Simulation summary

silanol-terminated SiO2(101) in the α-cristobalite structure, αOH = 4.9 OH/nm² (single silanols only), reaction O-ZnMe* + H → O-Zn* + CH4 (ligand's removal by a hydrogen atom; following O-H* + ZnMe2 → O-ZnMe* + CH4; the grafted Zn is bonded to one O of the surface), surface supercell of 1.63 nm² by transition-state theory on rev-vdW-DF2//r2SCAN+rVV10 (remark: not checked against measurements) => log10 of the reaction rate per free site in s⁻¹ from the gas at 1 Torr and 100 °C 1.0, log10 of the reaction rate per free site in s⁻¹ from the gas at 1 Torr and 200 °C 1.9, log10 of the reaction rate per free site in s⁻¹ from the gas at 1 Torr and 300 °C 2.4, log10 of the reaction rate per free site in s⁻¹ from the gas at 1 Torr and 400 °C 2.8